{"formula": "Y-Mg-Pd compound Y₃MgPd₄", "sg": "P4/mmm", "xc": "r2SCAN meta-GGA", "plasma frequency [eV]": 5.17, "rms Fermi velocity [×10⁵ m/s]": 6.49, "resistivity times mean free path [×10⁻¹⁶ Ω m²]": 12.3, "lowest plasma frequency [eV]": 5.03, "highest plasma frequency [eV]": 5.43, "resistivity times mean free path along best axis [×10⁻¹⁶ Ω m²]": 11.0}
{"formula": "Ca-Ag-Al compound CaAgAl₃", "sg": "Cmcm", "xc": "r2SCAN meta-GGA", "plasma frequency [eV]": 5.03, "rms Fermi velocity [×10⁵ m/s]": 7.73, "resistivity times mean free path [×10⁻¹⁶ Ω m²]": 16.0, "lowest plasma frequency [eV]": 4.60, "highest plasma frequency [eV]": 5.30, "resistivity times mean free path along best axis [×10⁻¹⁶ Ω m²]": 14.7}
{"formula": "molybdenum iron phosphide (Mo₂Fe₆P₃)", "sg": "Pmmn", "xc": "r2SCAN meta-GGA", "plasma frequency [eV]": 2.08, "rms Fermi velocity [×10⁵ m/s]": 1.86, "resistivity times mean free path [×10⁻¹⁶ Ω m²]": 23.9, "lowest plasma frequency [eV]": 1.80, "highest plasma frequency [eV]": 2.39, "resistivity times mean free path along best axis [×10⁻¹⁶ Ω m²]": 17.4}
{"formula": "magnesium gold germanide (MgAu₆Ge)", "sg": "P4/mmm", "xc": "r2SCAN meta-GGA", "plasma frequency [eV]": 5.67, "rms Fermi velocity [×10⁵ m/s]": 7.99, "resistivity times mean free path [×10⁻¹⁶ Ω m²]": 12.9, "lowest plasma frequency [eV]": 5.57, "highest plasma frequency [eV]": 5.71, "resistivity times mean free path along best axis [×10⁻¹⁶ Ω m²]": 12.8}
{"formula": "Zr-Ir-Sn compound Zr₆IrSn₂", "sg": "P6̄2m", "xc": "r2SCAN meta-GGA", "plasma frequency [eV]": 3.69, "rms Fermi velocity [×10⁵ m/s]": 3.52, "resistivity times mean free path [×10⁻¹⁶ Ω m²]": 13.3, "lowest plasma frequency [eV]": 2.33, "highest plasma frequency [eV]": 5.48, "resistivity times mean free path along best axis [×10⁻¹⁶ Ω m²]": 6.35}
{"formula": "SrCu₂SiP", "sg": "I4mm", "xc": "r2SCAN meta-GGA", "plasma frequency [eV]": 4.52, "rms Fermi velocity [×10⁵ m/s]": 7.67, "resistivity times mean free path [×10⁻¹⁶ Ω m²]": 18.9, "lowest plasma frequency [eV]": 4.11, "highest plasma frequency [eV]": 4.72, "resistivity times mean free path along best axis [×10⁻¹⁶ Ω m²]": 18.1}
{"formula": "mercury bismuth arsenide (HgBiAs)", "sg": "P3m1", "xc": "r²SCAN+rVV10", "plasma frequency [eV]": 4.61, "rms Fermi velocity [×10⁵ m/s]": 9.01, "resistivity times mean free path [×10⁻¹⁶ Ω m²]": 22.6, "lowest plasma frequency [eV]": 4.31, "highest plasma frequency [eV]": 5.15, "resistivity times mean free path along best axis [×10⁻¹⁶ Ω m²]": 18.6}
{"formula": "ordered BaMg₀.₂₅Zn₀.₇₅", "sg": "P4/mmm", "xc": "r2SCAN meta-GGA", "plasma frequency [eV]": 4.07, "rms Fermi velocity [×10⁵ m/s]": 5.67, "resistivity times mean free path [×10⁻¹⁶ Ω m²]": 17.4, "lowest plasma frequency [eV]": 3.95, "highest plasma frequency [eV]": 4.13, "resistivity times mean free path along best axis [×10⁻¹⁶ Ω m²]": 16.9}
{"formula": "Mg-Ta-Ir compound Mg₅TaIr₆", "sg": "Immm", "xc": "r2SCAN meta-GGA", "plasma frequency [eV]": 5.40, "rms Fermi velocity [×10⁵ m/s]": 7.15, "resistivity times mean free path [×10⁻¹⁶ Ω m²]": 12.9, "lowest plasma frequency [eV]": 4.73, "highest plasma frequency [eV]": 5.77, "resistivity times mean free path along best axis [×10⁻¹⁶ Ω m²]": 11.6}
{"formula": "Ba-La-Pt-Zn compound BaLaPt₂Zn₂", "sg": "P3̄m1", "xc": "r2SCAN meta-GGA", "plasma frequency [eV]": 4.23, "rms Fermi velocity [×10⁵ m/s]": 4.66, "resistivity times mean free path [×10⁻¹⁶ Ω m²]": 15.2, "lowest plasma frequency [eV]": 2.81, "highest plasma frequency [eV]": 4.78, "resistivity times mean free path along best axis [×10⁻¹⁶ Ω m²]": 12.9}
{"formula": "Zr-Co-Zn compound Zr₃Co₂Zn₃", "sg": "P6̄2m", "xc": "r2SCAN meta-GGA", "plasma frequency [eV]": 3.08, "rms Fermi velocity [×10⁵ m/s]": 2.96, "resistivity times mean free path [×10⁻¹⁶ Ω m²]": 16.5, "lowest plasma frequency [eV]": 2.82, "highest plasma frequency [eV]": 3.54, "resistivity times mean free path along best axis [×10⁻¹⁶ Ω m²]": 13.6}
{"formula": "strontium scandium palladium germanide (Sr₂ScPd₄Ge₃)", "sg": "P4̄m2", "xc": "r2SCAN meta-GGA", "plasma frequency [eV]": 3.53, "rms Fermi velocity [×10⁵ m/s]": 4.67, "resistivity times mean free path [×10⁻¹⁶ Ω m²]": 19.0, "lowest plasma frequency [eV]": 2.28, "highest plasma frequency [eV]": 4.02, "resistivity times mean free path along best axis [×10⁻¹⁶ Ω m²]": 14.7}
{"formula": "CuAu7Al2", "sg": "I4/mmm", "xc": "r2SCAN meta-GGA", "plasma frequency [eV]": 7.32, "rms Fermi velocity [×10⁵ m/s]": 11.0, "resistivity times mean free path [×10⁻¹⁶ Ω m²]": 10.5, "lowest plasma frequency [eV]": 7.30, "highest plasma frequency [eV]": 7.37, "resistivity times mean free path along best axis [×10⁻¹⁶ Ω m²]": 10.3}
{"formula": "Y2MgRh2", "sg": "Immm", "xc": "r2SCAN meta-GGA", "plasma frequency [eV]": 4.09, "rms Fermi velocity [×10⁵ m/s]": 5.08, "resistivity times mean free path [×10⁻¹⁶ Ω m²]": 15.6, "lowest plasma frequency [eV]": 3.68, "highest plasma frequency [eV]": 4.61, "resistivity times mean free path along best axis [×10⁻¹⁶ Ω m²]": 12.1}
{"formula": "lanthanum bismuth antimonide (La₃Bi₂Sb)", "sg": "Immm", "xc": "r²SCAN+rVV10", "plasma frequency [eV]": 1.00, "rms Fermi velocity [×10⁵ m/s]": 4.17, "resistivity times mean free path [×10⁻¹⁶ Ω m²]": 212, "lowest plasma frequency [eV]": 0.99, "highest plasma frequency [eV]": 1.01, "resistivity times mean free path along best axis [×10⁻¹⁶ Ω m²]": 209}
{"formula": "lanthanum manganese platinum germanide (La₂MnPt₃Ge₄)", "sg": "P4̄m2", "xc": "r2SCAN meta-GGA", "plasma frequency [eV]": 3.62, "rms Fermi velocity [×10⁵ m/s]": 4.94, "resistivity times mean free path [×10⁻¹⁶ Ω m²]": 19.9, "lowest plasma frequency [eV]": 0.99, "highest plasma frequency [eV]": 4.38, "resistivity times mean free path along best axis [×10⁻¹⁶ Ω m²]": 13.8}